DFT results

formula & space group & case & method & remark & result \\
\hline
CdBeSe$_2$ & Cm & - & PBEsol & without LO-TO splitting & highest Γ-point phonon frequency 503 cm^-1 \\
BaAlGa$_2$Si & I4mm & - & MS2 & doubtful: it includes the strain energy of another functional's geometry & heat of formation -0.31 eV per atom \\
GdNiAs & P6$_3$/mmc & - & PBEsol+DMFT & - & largest persistent d-electron local moment in the paramagnet 0.025 μ_B; highest instantaneous on-site magnetic moment of the d electrons 0.972 μ_B; effective mass enhancement 1.086 \\
PtNO$_2$F$_6$ & Cmmm & - & rev-vdW-DF2 & doubtful: it includes the strain energy of another functional's geometry & heat of formation -1.01 eV per atom \\
ordered AgSbSe$_{1.5}$S$_{1.5}$ & Cm & - & r2SCAN & - & heat of formation -0.06 eV per atom \\
ordered Mg$_{0.25}$Cd$_{0.25}$Hg$_{0.25}$Zn$_{0.25}$S & Pm & - & PET-MAD-S 1.6 (machine-learned potential) & without LO-TO splitting & highest Γ-point phonon frequency 354 cm^-1 \\
1T-HfSe$_2$ & - & +0.8% uniaxial strain along [1-100] & rVV10 & without LO-TO splitting & highest Γ-point phonon frequency 205 cm^-1 \\
Cu$_6$AsN & Fm$\bar{3}$m & - & r2SCAN & - & calculated E$_g$ 0.85 eV \\
GdSc$_4$ & I4/mmm & - & r2SCAN & - & volume 26.5 A^3/atom \\
TiTa$_2$Ge$_2$Si$_4$ & C222 & - & AM05 & - & near-Fermi-level density of states (DOS, window half-width ≈ 0.2 eV) 0.249 states/eV per atom \\
Ba2Ga & I4/mcm & - & PET-MAD-S 1.6 (machine-learned potential) & - & elastic modulus C$_{44}$ 9.20 GPa; Hill-averaged Poisson ratio 0.250; isotropic aggregate V$_P$ 2.689 km/s; transverse elastic wave velocity in the polycrystal 1.552 km/s; Debye temperature Θ$_D$ from the average sound velocity 145.3 K \\
BaOs$_2$O$_6$ & P$\bar{3}$1m & - & BEEF-vdW & - & lowest zone-center optical phonon frequency (negative if imaginary) 61.25 cm^-1 \\
AlBAs$_2$ & P$\bar{4}$m2 & +0.75% biaxial strain in the (001) plane & LDA & - & calculated E$_g$ (direct) 0.440 eV \\
ordered Ga$_{0.25}$Al$_{0.75}$Sb$_{0.75}$As$_{0.25}$ & Pmm2 & -0.75% biaxial strain in the (100) plane & PBE0-1/3 & - & lowest zone-center optical phonon frequency (negative if imaginary) 66.79 cm^-1 \\
PbCO$_2$Cl & C2/m & +1% biaxial strain in the (010) plane & HSE06 & - & calculated E$_g$ (direct) 4.404 eV \\
AlInGa2Sb3As & Cm & - & MACE-MPA-0 (machine-learned potential) & - & volume 29.6 A^3/atom \\